r2SCAN+rVV10 predicts that the (112) surface of RbBa4Sb3O in I4/mcm (ending in half a plane of Rb2O2 over Ba, from the bulk band edges) has an EA of 1.17 eV.
r2SCAN gives tetragonal Sr-Y-Mg compound Sr3YMg4(1 0 0) surface in P4/mmm, #123 (terminated by a half-occupied layer of Mg over Sr3Y) an E_vac − E_F of 3.12 eV.
r2SCAN gives a neutral vacant Y site in monoclinic yttrium scandium nitride (YSc5N6) in C2/m, #12 (Y-rich chemical potentials) a defect formation energy (no ionic relaxation) of 9.83 eV.
HSE06 predicts that a vacant vanadium site in monoclinic aluminum vanadium oxide (AlV3O9) in C2/c, #15 (Wyckoff position 8f (0.12, 0.1, 0.18)) (remark: further charges may be stable) has a double donor level (+/2+) above E_v of 1.17 eV, a double donor level (+/2+) below E_c of 2.72 eV, a transition level (−/+) above E_v of 2.21 eV, a transition level (−/+) below E_c of 1.69 eV, a double acceptor level (2−/−) above E_v of 3.47 eV and a double acceptor level (2−/−) below E_c of 0.43 eV.
PBE0 predicts that the complex formed by H at an interstitial site and a P substitutional on Si in alpha-quartz silicon dioxide in P3_221, #154 (remark: the host may rearrange around P_Si–H_i(-2)) has a transition level (2−/0) above E_v of 7.48 eV.
r2SCAN predicts that orthorhombic La-Mg-Ni compound LaMg2Ni(0 0 1) surface in Cmcm, #63 (terminated by Mg over LaNi) has a γ_surf of 0.99 J m⁻².
r2SCAN gives the complex formed by a N interstitial and a Ge substitutional on Al in wurtzite aluminum nitride in P6_3mc, #186 a metastable acceptor ionization energy (−/0) of 4.16 eV and a metastable double acceptor level (2−/−) above E_v of 3.64 eV.
r2SCAN+rVV10 with HSE06 band edges gives Ge vacancy in Ge4Se9 in Pca21 (site 4a at 0.17 0.81 0.92) (remark: further charges may be stable) a luminescence band width at 300 K for capture of a hole by the defect with charge -1 of 0.51 eV.
r2SCAN gives NiAs-type platinum monobismuthide(10-10) surface (terminated by Bi over 2 Pt) a mean in-plane tensile surface stress of 1.2 N/m.
HSE06 predicts that a N interstitial in orthorhombic gallium aluminum nitride (GaAl3N4) in Pmn2_1, #31 has a double donor level (+/2+) above E_v of 0.34 eV, a double donor level (+/2+) below E_c of 4.62 eV, a donor level (0/+) above E_v of 2.12 eV, a donor ionization energy (0/+) of 2.84 eV, an acceptor ionization energy (−/0) of 2.54 eV and an acceptor level (−/0) below E_c of 2.43 eV.
r2SCAN predicts that a random alloy of Ti1.167V3.833Te4 in I4/m (remark: The cell didn't keep the structure that is given, since the atoms of one kind of site moved 0.19 Å together and it was strained by 4%, so its values are those of a distorted form) has an E_f of -0.58 eV per atom.
r2SCAN predicts that the (001) surface of BaSr(O2)2 in C2/m (ending in O over Ba, from the bulk band edges) has an EA of -0.36 eV.